Calculated properties

Crystal  Space group  Method  Remark  Result
monoclinic Co3 Mg1 Na2 O8  No. 12  r2SCAN+U  -  electron effective mass along [100] 1.1 m₀; b-axis electron effective mass 1.1 m₀; m_e* (⊥ ab) 2.9 m₀
monoclinic Cd2 Cs2 S1 Te2  No. 12  r2SCAN+rVV10  -  hull distance 8 meV/atom; cohesive energy per atom 2.76 eV atom⁻¹; ρ 5.01 g/cc; spin-orbit-corrected formation energy per atom -1.003 eV atom⁻¹
C3H9In  R-3  DFT-HSE06  -  calculated minimum direct band gap 5.06 eV; calculated E_gap with SO coupling 5.01 eV
cubic Am1 Mn1 O6 Ra1 Sr1  No. 216  r2SCAN+U shifted to the HSE06 gap  -  refractive index in the long-wavelength limit 2.41; high-frequency dielectric constant 5.79; optical constant n at 589 nm 2.67; absorption threshold for vertical transitions at α = 1 μm⁻¹ 2.70 eV; calculated absorption onset relative to the band gap 0.59 eV; absorption threshold for vertical transitions at α = 10 μm⁻¹ 2.79 eV
orthorhombic Ga1 Rh3 Zn2  No. 65  DFT-r2SCAN  -  ΔE_f -0.6 eV atom⁻¹
orthorhombic Al1 Fe2 O7 Sr2 Y1  No. 46  DFT-HSE06  -  maximum absolute local magnetic moment on Fe (atomic-sphere integration) 3.30 μB
ScRu2SiC  Cmcm  DFT-r2SCAN  -  resistivity–mean free path product along the worst axis 18.5 ×10⁻¹⁶ Ω m²
orthorhombic ordered Ba0.5Ca0.5Sn  No. 63  DFT-r2SCAN  -  imaginary part of the interband dielectric function at 3 eV 12; imaginary part of the interband dielectric function at 5 eV 6.1
cubic In3 Li13  No. 227  DFT-r2SCAN  -  spectral position of the reflectivity minimum 420 nm; reflectivity at the bottom of the spectral dip 35 %
tetragonal Ag1 Au4 Si3 Sr2  No. 115  DFT-r2SCAN  -  resistivity–mean free path product along the worst axis 24.2 ×10⁻¹⁶ Ω m²
monoclinic Li2 Mg3 Pa1 Se6  No. 12  DFT-r2SCAN  -  mean Bader basin volume V_Bader of Li 4.0 Å³; mean Bader basin volume V_Bader of Mg 6.1 Å³; mean Bader basin volume V_Bader of Pa 20.8 Å³; mean Bader basin volume V_Bader of Se 35.6 Å³
tetragonal Ca1 Ga1 Ge1 Pt2  No. 129  DFT-r2SCAN  -  Ge 4s electron count per atom (filled states) 1.5; germanium 4s band centre (filled states only, Fermi level at zero) -9.14 eV; Ge 4p electron count per atom (filled states) 2.9; germanium 4p band centre (filled states only, Fermi level at zero) -4.05 eV
K3Pr3ZrS8  R-3m  r2SCAN+rVV10 shifted to the HSE06 gap  -  refractive index at 589 nm (E ⊥ c) 2.45; RI at 589 nm (along c) 2.21
cubic Al3 Cl1 K4 O12 Si3  No. 218  DFT-r2SCAN  -  O 2p electron count per atom (filled states) 5.3; occupied O 2p band center relative to the valence band maximum -2.25 eV; Cl 3p electron count per atom (filled states) 5.8; occupied Cl 3p band center relative to the valence band maximum -0.40 eV
tetragonal Ba2 F2 Mn1 Te2  No. 115  r2SCAN+rVV10  -  V/N 27 Å³/atom
Mg5In3  Fmmm  DFT-r2SCAN  metallic, and in good metals electrons carry most of the heat  B/G ratio 2.13; P-wave velocity V_P 4.19 km/s; speed of sound (transverse waves) 2.25 km/s; average acoustic velocity 2.51 km/s; Debye temp. 265 K; lower limit of lattice thermal conductivity 0.61 W/mK